{"compound": "GdTaO4 (001)/ZnO (11-20) heterostructure", "method": "r2SCAN+rVV10 with HSE06 band edges", "remark": "4f levels left out", "valence band offset Ev(GdTaO4) − Ev(ZnO) [eV]": -0.670, "conduction band offset Ec(GdTaO4) − Ec(ZnO) [eV]": 2.41}
{"compound": "tetragonal TiZn", "space_group": "P4/mmm, No. 123", "method": "r2SCAN", "B0 [GPa]": 116}
{"compound": "Ba2ZnAs2 (110) on a NaHF2 (01-12) substrate", "method": "r2SCAN+rVV10", "separation work [J m⁻²]": 0.317, "shortest interatomic distance across the interface [Å]": 2.86, "interface dipole barrier [eV]": 0.0811}
{"compound": "SnS/Sb2Te3 vdW heterojunction", "method": "r2SCAN+rVV10 with HSE06 band edges", "remark": "this method failed a lab check: barrier for holes", "valence band offset Ev(Sb2Te3) − Ev(SnS) [eV]": 0.00260}
{"compound": "GaAs (110)/Bi2Al4O9 (010) heterostructure", "method": "r2SCAN+rVV10 with HSE06 band edges", "valence band offset Ev(GaAs) − Ev(Bi2Al4O9) [eV]": 2.59, "conduction band offset Ec(GaAs) − Ec(Bi2Al4O9) [eV]": 0.0360}
{"compound": "MoSi2 (110)/NaYS2 (10-14) interface, fit 2", "method": "r2SCAN+rVV10 with HSE06 band edges", "remark": "this method failed a lab check: a barrier's change between two metals on one substrate", "n-type SBH [eV]": 1.03, "p-type SBH [eV]": 2.15}
{"compound": "K2HgO2 (110) on a Ta3N5 (001) substrate, fit 2", "method": "r2SCAN+rVV10", "separation work [J m⁻²]": 1.45, "shortest interatomic distance across the interface [Å]": 1.87, "interface dipole barrier [eV]": -1.32}
{"compound": "Ni3P (100) on a Li3TaO4 (001) substrate, fit 2", "method": "r2SCAN+rVV10", "shortest interatomic distance across the interface [Å]": 1.89, "interface dipole barrier [eV]": 0.998}
{"compound": "Ibam SiSe2(010) on Cmc21 Al4CO4(010)", "method": "r2SCAN+rVV10 with HSE06 band edges", "valence band offset Ev(SiSe2) − Ev(Al4CO4) [eV]": 1.37, "conduction band offset Ec(SiSe2) − Ec(Al4CO4) [eV]": -1.19}
{"compound": "BaTi on a ZrO2 substrate", "method": "r2SCAN", "remark": "a learned potential made the glass", "work function of the separated electrode [eV]": 2.56, "unrelaxed interfacial separation energy per unit area [J m⁻²]": 3.55}
{"compound": "Si0.09375Ge0.90625/Si0.125Ge0.875 on Si(001)", "method": "HSE06 with spin–orbit coupling", "conduction band offset Ec(Si0.125Ge0.875) − Ec(Si0.09375Ge0.90625) [eV]": -0.0120, "valence band offset Ev(Si0.09375Ge0.90625) − Ev(Si0.125Ge0.875) [eV]": 0.0335, "calculated Eg(Si0.09375Ge0.90625) [eV]": 0.513, "calculated Eg(Si0.125Ge0.875) [eV]": 0.534}
{"compound": "hexagonal Co (0001) on an YOF (0001) substrate", "method": "r2SCAN+rVV10", "shortest interatomic distance across the interface [Å]": 2.31, "interface dipole barrier [eV]": 1.06}
{"compound": "MoSi2/Si (110) interface", "observed": "MoSi2 on Si: Schottky barrier for electrons 0.55 eV (n-type, low doping), Schottky barrier for holes 0.47 eV (p-type)", "method": "r2SCAN with HSE06 band edges", "n-type SBH [eV]": 0.549, "p-type SBH [eV]": 0.570}
{"compound": "YSe (100) on an InGaO3 (11-20) substrate", "method": "r2SCAN+rVV10", "remark": "this method failed a lab check: work of separation", "separation work [J m⁻²]": 2.24}
{"compound": "Mn3FeP4", "space_group": "Pm", "method": "r2SCAN", "average volume per atom [Å^3/atom]": 12.1}
{"compound": "NbS2/1L WSe2", "method": "r2SCAN+rVV10 with HSE06 band edges", "remark": "this method failed a lab check: a barrier's change between two contacts, against spectra", "n-type SBH [eV]": 1.91, "p-type SBH [eV]": -0.157}
{"compound": "BaWO4 (112) on a Si (100) substrate, fit 3", "method": "r2SCAN+rVV10", "separation work [J m⁻²]": 1.03, "shortest interatomic distance across the interface [Å]": 1.74, "interface dipole barrier [eV]": -1.91}
{"compound": "I-42d CdSnAs2(100) on C2/m Ga2O3(100)", "method": "r2SCAN+rVV10 with HSE06 band edges", "valence band offset Ev(CdSnAs2) − Ev(Ga2O3) [eV]": 2.56, "conduction band offset Ec(CdSnAs2) − Ec(Ga2O3) [eV]": -1.42}
{"compound": "PrCd (110) on a KNdTe2 (10-14) substrate", "method": "r2SCAN+rVV10", "shortest interatomic distance across the interface [Å]": 3.19, "interface dipole barrier [eV]": 0.0754}
{"compound": "NiSb (10-11) on a CdSnP2 (100) substrate", "method": "r2SCAN+rVV10", "shortest interatomic distance across the interface [Å]": 2.14, "interface dipole barrier [eV]": -0.302}
{"compound": "HfS2/PtTeSe vdW heterojunction", "method": "HSE06 with r2SCAN's spin-orbit shift", "calculated Eg(PtTeSe) [eV]": 1.13, "calculated Eg(HfS2) [eV]": 2.01}
{"compound": "LaBO3 (101)/Ba2ZrS4 (001) heterostructure", "method": "r2SCAN+rVV10 with HSE06 band edges", "valence band offset Ev(LaBO3) − Ev(Ba2ZrS4) [eV]": -2.02, "conduction band offset Ec(LaBO3) − Ec(Ba2ZrS4) [eV]": 3.35}
{"compound": "Pmn21 AgCu2PS4(010) on C2/c BiVO4(110)", "method": "r2SCAN+rVV10", "separation work [J m⁻²]": 0.409, "shortest interatomic distance across the interface [Å]": 2.02, "interface dipole barrier [eV]": 0.565}
{"compound": "Sc5GaTe4", "space_group": "I4/m", "method": "r2SCAN+rVV10", "magnetic moment [μB per atom]": 0.00}